r²SCAN+rVV10 predicts that NF3 adsorbed at the bare (110) facet of In0.5Ga0.5As (coverage 0.69 per nm², intact) (remark: the alloy is an ordered stand-in; at best metastable, as a reacted form is lower in r2SCAN+rVV10) has a net Bader charge on the adsorbate of -0.03 e and a vacuum level shift on adsorption of -0.11 eV.
PBEsol ΔSCF on r²SCAN+rVV10 geometries predicts that a C atom (bonded to 3 H and Si; one of 2 alike) of intact adsorbed SiMe2(NMe2)2 on pristine anatase TiO2(101) (coverage 0.86 per nm²) (remark: its lab check passed, but had no case like this) has a core-level C 1s binding energy (from the vacuum level of the adsorbate-free surface, calibrated to one measured line) of 289.82 eV.
PBEsol ΔSCF on r²SCAN+rVV10 geometries predicts that a surface Co atom (bonded to H and 9 Co, and to Al of the adsorbate; level with the adsorbate-free surface's top heavy atom) beside the adsorbed product of the step AlHMe2 → AlMe2* + H* on bare Co(0001) (coverage 1.19 per nm²) (remark: its lab check passed, but had no case like this; the product may have lower forms; about the mean of a spin-split line) has a core-level Co 2p3/2 binding-energy shift (relative to the substrate's own line) of -0.13 eV.
ωB97M-V/SMD//B3LYP-D4 gives the H3PO4-aided aqueous reaction of water with the SiCN model cluster SiF3-NHCH3 that breaks the Si–N bond (3 further explicit waters, etchant at 1 mol/L, associative path) (remark: this method missed its lab check; no saddle was found, so a constrained structure stands in for it; in ωB97M-V/SMD it lies below a neighboring minimum, so is no barrier from that side) a Gibbs energy of the first transition state relative to the separated reactants (Si-O forms, 25 °C) of 28.1 kJ/mol.
optB88-vdW on rev-vdW-DF2 geometries predicts that an ordered monolayer of the phosphonic acid C11H23O3P (R-PO(OH)2 → RPO3H* + H*, R = undec-10-enyl, H* on a surface anion) on bare rutile SnO2(110) (4.66 molecules per nm², 2 per cell) (remark: this kind of calculation missed its lab check; sensitive to the slab's thickness; such changes were mostly too negative; not every molecule is bonded to the surface; protons moved, so the layer isn't quite the equation's product) has a change in work function on coating (the step in the vacuum level, with no band bending) of -1.78 eV.
r²SCAN+rVV10 gives the reaction O-H* + WF6 → O-WF5* + HF (first ligand exchange) on bixbyite Y2O3(111) with a bridging hydroxyl coverage of 3.1 OH/nm² (1.94 nm² cell) (remark: other bonds change too) a zero-point correction to the transition-state energy (relative to the separated reactants) of -0.01 eV and a zero-point correction to the reaction energy (from the separated reactants to the separated products) of -0.05 eV.
harmonic transition-state theory on optB88-vdW//rev-vdW-DF2 gives the reaction Si3H8* → SiH3SiH2SiH2* + H* on Si-terminated CoSi2(111) precovered with 2.7 Me-amd per nm² (1.49 nm² cell, Me-amd: N,N'-dimethylacetamidinate) (remark: the same calculation in rev-vdW-DF2 missed its lab check on clean surfaces' barriers; the layer rearranges into a lower form than its reference; the layer has a lower arrangement that the search missed) a log10 of the backward rate constant in s⁻¹ (300 °C, per site at unit coverages) of -1.3.
r²SCAN+rVV10//rev-vdW-DF2 predicts that atomic H adsorbed on Ru/Si-terminated CsCl-type RuSi(110) precovered with 12.3 Si per nm² (0.97 nm² cell) (remark: the same calculation in rev-vdW-DF2 missed its lab check on clean surfaces) has a formation energy (against H2(g)) of -0.48 eV and a change in adsorption energy from the clean surface (positive if weaker) of -0.20 eV.
RPBE//rev-vdW-DF2 gives Ti(CH3)Cl3 on Si-terminated C54 TiSi2(111) with a preadsorbed chlorine density of 10.3 × 10¹⁴ atoms/cm² (1.36 nm² cell) (remark: the same calculation in rev-vdW-DF2 missed its lab check on clean surfaces; the surface itself rearranges; the layer rearranges into a lower form than its reference; it may split as it lands; an adsorbed state may be short-lived; the layer has a lower arrangement that the search missed; may include a further rebuilding of the surface; it binds differently on the clean surface) a change in adsorption energy from the clean surface (positive if weaker) of 0.14 eV.
r2SCAN predicts that a Ga atom (bonded to 4 O at 1.81 to 1.90 Å) in amorphous In-Ga-Zn oxide (In:Ga:Zn = 2:3:1) (defect-free, quenched sample 7) (remark: such values missed their lab check; a learned potential made the glass) has a quadrupole coupling C_Q of ⁷¹Ga of -20.6 MHz and a field-gradient asymmetry η of 0.73.
HSE06 predicts that the Ti–H complex (Ti(Hf)–H(i)) in HZO in Pc (polar orthorhombic phase, Hf and Zr in alternate (001) planes, charge 0, spin 1/2, about C1 symmetry, nucleus: O with 1 Ti at 2.08 Å, 2 Zr at 2.12 to 2.23 Å and 1 Hf at 2.22 Å, 2.08 Å from the atom with the most spin) has a principal ¹⁷O hyperfine value (smallest in size) of -0.63 MHz, a principal ¹⁷O hyperfine value (middle in size) of 3.81 MHz, a principal ¹⁷O hyperfine value (largest in size) of 4.53 MHz and a core-polarization part of the isotropic ¹⁷O hyperfine coupling of -0.38 MHz.
HSE06 predicts that the B–Zr complex (B(Al)–Zr(Al)) in wurtzite aluminum nitride in P63mc (charge 0, spin 1/2, about C1 symmetry, nucleus: N with 3 Al at 1.86 to 1.87 Å and 1 Zr at 2.11 Å, 2.11 Å from the atom with the most spin) has a principal ¹⁴N hyperfine value (smallest in size) of 1.91 MHz, a principal ¹⁴N hyperfine value (middle in size) of -3.15 MHz, a principal ¹⁴N hyperfine value (largest in size) of -3.25 MHz and a core-polarization part of the isotropic ¹⁴N hyperfine coupling of -0.94 MHz.
r2SCAN gives the N–Sr complex (N(O)–Sr(Hf)) in baddeleyite-type hafnia (charge -1, on the O site with 3 Hf at 2.04 to 2.14 Å, atom: Hf with 6 O at 1.96 to 2.40 Å and 1 N at 2.10 Å, 2.1 Å from the defect) a Bader charge of Hf (ground state) of 2.55 e and a change in the Bader charge of Hf (from the perfect crystal) of -0.10 e.
PBEsol predicts that an anatase cell of 16 TiO2 units with 1 La and 1 P occupying Ti positions (lowest arrangement found, stress-free, space group P1, the ideal anatase cell's axes a ≤ b) (remark: not checked against measurements; the cell is polar, so this may be a frozen ferroelectric's response; includes local shifts around the defects) has an ionic polarization from formal charges of 6.0 μC/cm².
BEEF-vdW on rescaled rev-vdW-DF2 geometries predicts that a layer of H adatoms on Cu(100) (10.2 H atoms/nm²) (remark: the same calculation in rev-vdW-DF2 missed its lab check on pure metals; metastable, as a structure with another adatom moved lies lower) has a mean adsorption energy per H atom (H taken from gaseous ½ H2, negative if exothermic) of 0.14 eV.
LC-ωPBE-D3(BJ)/SMD//B3LYP-D4 gives F⁻ attack on a Ti(OH)3-OTi(OH)3 cluster representing TiO2 with Ti–O bond rupture in aqueous medium (6 further explicit waters, etchant at 1 mol/L, an alternative to the lowest path found, a path on which the metal first binds the new group) (remark: this method missed its lab check; the metal has fewer neighbors than in many solids, so may react far more easily than its film; the metal may hold too few waters; ωB97M-V's barriers on metals are below measured ones; forms with a further bridge, which can be much lower, were left out) a Gibbs energy barrier at 25 °C (largest rise from the reactants or any minimum reached first) of 38.7 kJ/mol.
r²SCAN on r²SCAN+rVV10 geometries predicts that reacted AlMe2Cl (split into CH3AlCl2 (with Cl from the slab, on Cl) and CH3 (on Si)) on Si0.5Ge0.5(100)-(2×1), with one Cl on each dimer atom (coverage 0.82 per nm²) (remark: one random arrangement of the alloy; other products may be lower) has a shift of the vacuum level by the adsorbate (relative to the adsorbate-free surface) of 0.08 eV.
ωB97X-D3(BJ) gives the product complex of the gas-phase silylation Sc(Me-amd)Cp2 + SiH4 → Sc(Me-amd)(SiH3)Cp + CpH (singlet; Me-amd: N,N'-dimethylacetamidinate) a Sc-C distance (bond that the reaction breaks) of 2.98 Å, a Sc-C Mayer bond order (bond that the reaction breaks) of 0.25, a H-Si distance (bond that the reaction breaks) of 3.24 Å, a H-Si Mayer bond order (bond that the reaction breaks) of 0.00, a Sc-Si distance (bond that the reaction forms) of 2.70 Å and a Sc-Si Mayer bond order (bond that the reaction forms) of 0.82.
PBEsol on HSE06 geometries gives Ta on Zr's site next to interstitial H in monoclinic ZrO2 in P21/c (charge +1, spin 1/2, about C1 symmetry, nucleus: Zr with 7 O at 2.05 to 2.25 Å, 3.4 Å from the atom with the most spin) (remark: hardly checked against measurements for such a metal; this charge is never the stable one; the isotropic part lacks core polarization) an axial ⁹¹Zr hyperfine coupling b (A∥ = a + 2b) of 0.17 MHz.
transition-state theory on rev-vdW-DF2 with r²SCAN+rVV10's prefactor gives a single Cu adatom on monolayer h-BN under 1.5% of biaxial tension (remark: the same calculation in r2SCAN+rVV10 missed its lab check on barriers) a rate per path of hopping in the easiest direction (25 °C) of 4.9e+10 s⁻¹.
transition-state theory on r²SCAN+rVV10 gives a single Pt adatom at a type-A step edge (square microfacet) of Ir(111) (remark: this method missed its lab check on barriers; the prefactor is assumed, and may be tenfold off) a rate per path of descending the step by exchange (25 °C) of 0.52 s⁻¹, a rate per path of descending the step by exchange (100 °C) of 170 s⁻¹, a rate per path of descending the step by exchange (250 °C) of 130000 s⁻¹ and a rate per path of descending the step by exchange (400 °C) of 4.9e+06 s⁻¹.
r²SCAN+rVV10//rev-vdW-DF2 predicts that the reaction C2* → 2 C* on Mo/Si-terminated tetragonal MoSi2(110) (remark: the same calculation in rev-vdW-DF2 missed its lab check; a much lower path may exist) has an activation barrier from the adsorbed reactant of 2.24 eV.
r²SCAN+rVV10 predicts that initially clean Rh(100) after adsorption of 13.9 Br atoms per nm² (1.15 nm² cell) (remark: a rebuilt layer, which a real surface needn't reach; its electronic state is in doubt; this method missed its lab check on level shifts) has a work function of 5.52 eV and a change in work function from the unmodified surface of 0.32 eV.
HSE06 predicts that the F–La complex (F(O)–La(Al)) in alpha-aluminum oxide (charge 0, spin 1/2, about C1 symmetry, nucleus: O with 4 Al at 1.87 to 2.01 Å, 2.01 Å from the atom with the most spin) (remark: this charge is never the stable one) has an isotropic ¹⁷O hyperfine coupling a of -45.7 MHz, an axial ¹⁷O hyperfine coupling b (A∥ = a + 2b) of -4.43 MHz, a quadrupole coupling eQVzz/h of ¹⁷O of 2.32 MHz, a field-gradient asymmetry η of 0.52, a net spin on the atom (in its Voronoi cell) of 0.033 electrons and a net s spin on the atom (in its PAW sphere) of 0.005 electrons.
HSE06 ΔSCF on r²SCAN geometries gives a Zn atom (with a share of the trapped electrons; neighbours O at 2.00, 2.02 and 2.03 Å; nearest metal In at 2.58 Å; 2.36 Å from the defect) at interstitial H (charge -1; as a hydroxyl; nearest metals Zn at 2.4 Å, Ga at 2.4 Å, Zn at 2.4 Å, Zn at 2.7 Å and Ga at 3.1 Å) in amorphous 2:1:3 indium-gallium-zinc oxide (remark: not checked against measurements; a learned potential made the glass; it may ionize in a larger cell; metals trap two of the electrons, and in HSE06 such forms are almost never as stable as charge +1; without the cell's charged background, about 0.2 eV higher per unit of positive charge) a core-level Zn 2p binding-energy shift (relative to its element's mean in the defect-free film) of -0.36 eV.
r²SCAN on r²SCAN+rVV10 geometries gives the reaction B-C + HBr → B-Br + H-C of one molecule with one B-C bond in amorphous SiBCN with 8% H (modelled as Si28B24N54C8H10) (at one 1.57 Å bond picked as typical, with the attacked B bonded to 2 N and 1 C, and the leaving C to 2 B and 2 Si at angles of 108°, 113° and 114° to the bond) (remark: barely checked against measurements; the glass is a bond-switching model; other bonds change too; this glass's gap and easiest reactions may be those of defects; probably about 0.2 eV too low, to judge by coupled cluster on molecules) a transition-state energy (relative to the free gas and the empty glass) of 4.02 eV and an activation barrier (from the molecule's lowest state beside the bond) of 1.40 eV.
rev-vdW-DF2 gives an ordered monolayer of the phosphonic acid C6H7O3P (R-PO(OH)2 → RPO3H* + ½ H2, R = phenyl) on bare θ-TaN(0001), ending in Ta (remark: not checked against measurements; the uncoated surface has a lower, rebuilt form; a small difference, which magnifies errors; at one density or more, a packing with broken molecules is lower, so the layer may not last; at one density or more, not every molecule is bonded to the surface; at one density or more, a ring has leant over, and binds through its carbons; at one density or more, a proton has passed between the heads, so the equation gives their average form) a reaction energy per added molecule (on going from 3.84 to 4.48 per nm², negative if favourable) of -2.4 eV.
RPBE predicts that diffusion of the Si self-interstitial along the coincidence interface of Si-terminated NiSi2(111) with Ta-terminated WC-type TaN(0001) (matched at 7:12 surface cells, rotated by 10.9°, TaN strained by -1% and -1%) (remark: the same calculation in r2SCAN missed its lab check; an idealized interface; a path might leave an antisite behind; the defect's lowest form includes an antisite, and might come apart) has a migration barrier in the easiest direction minus the bulk's of 0.69 eV and a migration barrier in the easiest direction minus the bulk's, plus the segregation energy of -2.31 eV.
PBEsol on rescaled r²SCAN geometries gives O bound to the Si vacancy in hexagonal titanium silicocarbide in P63/mmc (O next to 3 Ti, including the vacancy's formation, O taken from H2O with release of H2, removed Si referred to the pure element) (remark: not checked against measurements) a solution energy (without zero-point energy) of 1.21 eV and a solution energy (with zero-point energy from r2SCAN) of 1.00 eV.
HSE06 gives the B–Li complex (B(Mg)–Li(Mg)) in rock-salt magnesia (charge -1, spin 1/2, about Cs symmetry, nucleus: B with 3 O at 1.51 to 1.58 Å, 1 Li at 2.50 Å and 2 Mg at 2.51 Å, part of the defect and with the most spin) a quadrupole coupling eQVzz/h of ¹¹B of -1.44 MHz, a field-gradient asymmetry η of 0.53, a net spin on the atom (in its Voronoi cell) of 0.653 electrons, a net s spin on the atom (in its PAW sphere) of 0.124 electrons and a net p spin on the atom (in its PAW sphere) of 0.273 electrons.
TASK gives As on Ga's site near the interface of Al2O3 on In0.5Ga0.5As(110) (0.9 Å into the In0.5Ga0.5As from interface 2, the lower (110) face of In0.5Ga0.5As against Al2O3, at a site bonded to 3 As + 1 O) (remark: one site in one model; shallow levels aren't counted; includes a wider rearrangement of the stack) a stable charge with the Fermi level at the VBM of In0.5Ga0.5As of 0.00 e and a stable charge with the Fermi level at the CBM of In0.5Ga0.5As of -1 e.
HSE06 gives a substitutional K impurity at the Zn site in zincite (zinc(II) oxide) (charge 0, spin 1/2, about Cs symmetry, nucleus: O with 4 Zn at 1.93 to 1.99 Å, 2.85 Å from the atom with the most spin, mean of 2 alike) a net p spin on the atom (in its PAW sphere) of 0.038 electrons.